Calculated properties

reaction ZrI4* + SiCl3* → ZrI3* + SiCl3I* on Si-terminated ZrSi2(021) (axes c < a < b) by harmonic transition-state theory on r2SCAN+rVV10//rev-vdW-DF2 (remark: the same calculation in rev-vdW-DF2 missed its lab check on barriers; close to its periodic image, so may depend on the cell's size; a lower minimum than the products' lies just after the saddle) => lg(k_rev/s⁻¹) at 300 °C, site-normalised, unit coverages 13.1
splitting of adsorbed H₂ into 2 adsorbed hydrogen atoms on the molybdenum (110) surface carrying 2.9 (CH₃)₃CN species per square nanometer, 1.75 nm² cell by harmonic transition-state theory on r2SCAN+rVV10//rev-vdW-DF2 (remark: the same calculation in rev-vdW-DF2 missed its lab check on clean surfaces' barriers) => lg(k_rev/s⁻¹) at 300 °C, site-normalised, unit coverages 2.4, log10 of the reactive sticking probability at 300 °C, assuming no blocking by the layer 0.0
Al(C₂H₅)₃Cl(ads) → Al(C₂H₅)₂Cl(ads) + C₂H₅(ads) on mixed-terminated (Al/Ir) IrAl(110) by harmonic transition-state theory on r2SCAN+rVV10//rev-vdW-DF2 (remark: the same calculation in rev-vdW-DF2 missed its lab check on barriers; the barrier may be far too high, as the path may not begin at the reactant's lowest pose; the path may not begin at the reactant's pose; no saddle was found on the path) => lg(k_rev/s⁻¹) at 300 °C, site-normalised, unit coverages 1.1
formation of NH₂NH* and H* from N₂H₄* on the Ru(0001) slab with EtCp preadsorbed at a surface density of 1.9 nm⁻², 1.59 nm² cell by harmonic transition-state theory on RPBE//rev-vdW-DF2 => lg(k_rev/s⁻¹) at 300 °C, site-normalised, unit coverages -2.9
SiH₂Cl₂(ads) → SiHCl₂(ads) + H(ads) on TiSi₂(111) (C54 phase, Si termination, Br precoverage 8.8 nm⁻²), 1.36 nm² cell by harmonic transition-state theory on r2SCAN+rVV10//rev-vdW-DF2 (remark: the same calculation in rev-vdW-DF2 missed its lab check on clean surfaces' barriers; the surface itself rearranges; the layer rearranges into a higher form than its reference, and a lower one may exist; an adsorbed state may be short-lived; the layer has a lower arrangement that the search missed; counts from the reactant's rearranged layer; the top may be too high, as its layer is in a higher form than the reactant's; the search may have missed a lower arrangement of the layer; may include a further rebuilding of the surface; the layer is metastable) => lg(k_rev/s⁻¹) at 300 °C, site-normalised, unit coverages 0.1
Ta(CH₃)₃Cl₂* + AlH₃* → Ta(CH₃)₃Cl* + AlH₃Cl* on Al₃Ta(110) (Al termination) by harmonic transition-state theory on RPBE//rev-vdW-DF2 (remark: a lower path, on which other bonds change too, may exist) => lg(k_rev/s⁻¹) at 300 °C, site-normalised, unit coverages -5.9
the reaction Al(Me-amd)I2* → AlI2* + Me-amd* on Al/Co-terminated CoAl(110), Me-amd: N,N'-dimethylacetamidinate by harmonic transition-state theory on r2SCAN+rVV10//rev-vdW-DF2 (remark: the same calculation in rev-vdW-DF2 missed its lab check on barriers; a bond is so stretched that an adsorbate may be little more than its pieces; the energy of spin polarization is rev-vdW-DF2's; close to its periodic image, so may depend on the cell's size; only an estimate, as no saddle converged; the slab's lower magnetic state isn't used; further bonds break past the saddle) => lg(k_rev/s⁻¹) at 300 °C, site-normalised, unit coverages -7.5
the reaction SiCl* → Cl* + Si* on Si-terminated tetragonal MoSi2(112) by harmonic transition-state theory on optB88-vdW//rev-vdW-DF2 (remark: the same calculation in rev-vdW-DF2 missed its lab check on barriers; the saddle has no imaginary mode on a rigid slab; the saddle is mainly another motion than the bond's breaking) => lg(k_rev/s⁻¹) at 300 °C, site-normalised, unit coverages 5.1
SiI₃CH₃ dissociation into CH₃ and SiI₃ on the Si-terminated (011) surface of PtSi (lattice axes b < a < c) by harmonic transition-state theory on rev-vdW-DF2 (remark: this method missed its lab check on barriers; a pose with a barely broken bond is lower; only an estimate, as no saddle converged; further bonds break past the saddle) => lg(k_rev/s⁻¹) at 300 °C, site-normalised, unit coverages -11.8
dissociation of adsorbed SiBrI₂ into SiI₂* and Br* on Si-terminated NbSi₂(10-12) by harmonic transition-state theory on rev-vdW-DF2 (remark: this method missed its lab check on barriers; the surface itself rearranges) => lg(k_rev/s⁻¹) at 300 °C, site-normalised, unit coverages 5.8
reaction Ta(CO)* → Ta* + CO* on Si-terminated TaSi₂(10-12) by harmonic transition-state theory on optB88-vdW//rev-vdW-DF2 (remark: the same calculation in rev-vdW-DF2 missed its lab check on barriers) => lg(k_rev/s⁻¹) at 300 °C, site-normalised, unit coverages 9.8
surface reaction Ti(CH₃)F₃_ads → TiF₃_ads + CH₃_ads on Al₃Ti(110), Al termination by harmonic transition-state theory on r2SCAN+rVV10//rev-vdW-DF2 (remark: the same calculation in rev-vdW-DF2 missed its lab check on barriers; may include the slab's own magnetism) => lg(k_rev/s⁻¹) at 300 °C, site-normalised, unit coverages 9.8
reaction Ta(NH3)Cp(CO)2* → TaCp(CO)2* + NH3* on N-terminated ε-TaN(10-11) by harmonic transition-state theory on rev-vdW-DF2 (remark: this method missed its lab check on barriers; the barrier may be far too high, as the path may not begin at the reactant's lowest pose; only an estimate, as no saddle converged) => lg(k_rev/s⁻¹) at 300 °C, site-normalised, unit coverages 3.3
the reaction Mo(NH3)Cl5* → MoCl5* + NH3* on Mo/N-terminated β-Mo2N(001) by harmonic transition-state theory on RPBE//rev-vdW-DF2 (remark: the program warned about an electronic state; only an estimate, as no saddle converged) => lg(k_rev/s⁻¹) at 300 °C, site-normalised, unit coverages -7.5
dissociation step *Al(CH₃)₃I → *Al(CH₃)₂I + *CH₃ on the (111) facet of Cu by harmonic transition-state theory on r2SCAN+rVV10//rev-vdW-DF2 (remark: the same calculation in rev-vdW-DF2 missed its lab check on barriers) => lg(k_rev/s⁻¹) at 300 °C, site-normalised, unit coverages 1.3
reaction CoCp(CO)2* → Co(cyclo[CCHCHCHCH])(CO)2* + H* on Si-terminated CoSi2(111) precovered with 1.3 Co(Cp) per nm², 1.49 nm² cell by harmonic transition-state theory on r2SCAN+rVV10//rev-vdW-DF2 (remark: the same calculation in rev-vdW-DF2 missed its lab check on clean surfaces' barriers) => lg(k_rev/s⁻¹) at 300 °C, site-normalised, unit coverages 5.1, log10 of the reactive sticking probability at 300 °C, assuming no blocking by the layer 0.0